Computed values

Calculations on Sc₅LuSe₄Te₄ (P1̄) with MACE-MPA-0 (machine-learned potential) yield an E_f of -1.5 eV per atom.

With DFT-LDA, we obtain for W2RhAl3 (R-3m) (remark: doubtful: it includes the strain energy of another functional's geometry) an E_f of -0.3 eV per atom.

Calculations on Yb₄SiSe₃ (P2/c) with PET-OMat-S (machine-learned potential) yield an E_f of -1.5 eV per atom.

With HSE06 hybrid DFT, we obtain for Nb₃WCo₂Ge₃ (niobium tungsten cobalt germanide) (Amm2) (remark: doubtful) an E_f of -0.3 eV per atom.

Calculations on Ir₂LaGeSi (I4mm) with HSE06 hybrid DFT yield an E_f of -1.1 eV per atom.

Calculations on Pb₂CdSnS₄ (lead cadmium tin sulfide) (Cmmm) with r2SCAN meta-GGA yield an E_f of -0.6 eV per atom.

With DFT (PBEsol), we obtain for LaZn₂In intermetallic (Pmma) an E_f of -0.4 eV per atom.

With r2SCAN+D3(BJ), we obtain for Pt₄S₃Se₃Te₂ (Cm) an E_f of -0.4 eV per atom.

Calculations on B5N4Sb (Imm2) with vdW-DF3-opt1 (remark: doubtful: it includes the strain energy of another functional's geometry) yield an E_f of -0.4 eV per atom.

Calculations on GaBPAs (Pmm2) with PET-OMat-S (machine-learned potential) yield an E_f of -0.1 eV per atom.

Calculations on Mg₃Au₂Zn intermetallic (Cmmm) with SevenNet-l3i5 (machine-learned potential) yield an E_f of -0.5 eV per atom.

With DFT-LDA, we obtain for ZrScZn₄ intermetallic (P6₃mc) (remark: doubtful: it includes the strain energy of another functional's geometry) an E_f of -0.3 eV per atom.

Calculations on CH₃Cl (P2₁/c) with DFT-LDA (remark: doubtful: it includes the strain energy of another functional's geometry) yield an E_f of -0.3 eV per atom.

Calculations on Co₂SrGeP (Cm) with N12 (remark: doubtful: it includes the strain energy of another functional's geometry) yield an E_f of -0.7 eV per atom.

With RPA@r2SCAN, we obtain for Ni2NbGe2 (I4/mmm) an E_f of -0.3 eV per atom.

Calculations on Y₃Ru₄Sb (yttrium ruthenium antimonide) (R3̄m) with BEEF-vdW yield an E_f of -0.4 eV per atom.